third transition state in the aqueous cleavage of the B-O bond of B(OH)2-OSi(OH)3 (a cluster model of borosilicate glass) by water (helped by H2PO4⁻), 3 further explicit waters, etchant at 1 mol/L, associative path; at this point: B-O breaks and H transfer by B3LYP-D4/C-PCM -> B–O(leaving group) distance 1.606 Å, absolute value of the imaginary frequency 788 cm^-1
third transition state in the aqueous cleavage of the B-O bond of B(OH)2-OSi(OH)3 (a cluster model of borosilicate glass) by HF with acetic acid, 3 further explicit waters, etchant at 1 mol/L, its parts already together, associative path; at this point: 2 H transfers by B3LYP-D4/C-PCM -> B–O(leaving group) distance 1.545 Å, absolute value of the imaginary frequency 872 cm^-1
the second intermediate in the aqueous cleavage of the B-O bond of B(OH)2-OSi(OH)3 (a cluster model of borosilicate glass) by water (helped by ethylenediamine), 3 further explicit waters, etchant at 1 mol/L, associative path; at this point: adduct by B3LYP-D4/C-PCM -> B–O(leaving group) distance 1.487 Å
the intermediate in the aqueous cleavage of the B-O bond of [B(OH)F2-OSiH3]⁻ (a cluster model of borosilicate glass) by water, 3 further explicit waters, in pure water, dissociative path; at this point: with the bond broken and nothing in its place by B3LYP-D4/C-PCM -> B–O(leaving group) distance 3.288 Å
gaseous B(OEt)2⁻, singlet, anion of: diethoxoboron by ωB97X-D3(BJ) -> B–O distance (center to ligand) 1.416 Å, angle subtended at B by two O atoms 105 °
the first intermediate in the aqueous cleavage of the B-O bond of B(OH)2-OB(OH)2 (a cluster model of B2O3) by water, 3 further explicit waters, in pure water, associative path; at this point: adduct by B3LYP-D4/C-PCM -> B–O(leaving group) distance 1.468 Å
the intermediate in the aqueous cleavage of the B-O bond of [B(OH)2(OOH)-OH]⁻ by H2O2 (keeping its O-O bond), 3 further explicit waters, etchant at 1 mol/L, dissociative path; at this point: with the bond broken and nothing in its place by B3LYP-D4/C-PCM -> B–O(leaving group) distance 5.059 Å
the intermediate in the aqueous cleavage of the B-O bond of [B(OH)2F-OSiH3]⁻ (a cluster model of borosilicate glass) by H3PO4, 3 further explicit waters, etchant at 1 mol/L, dissociative path; at this point: with the bond broken and nothing in its place by B3LYP-D4/C-PCM -> B–O(leaving group) distance 5.689 Å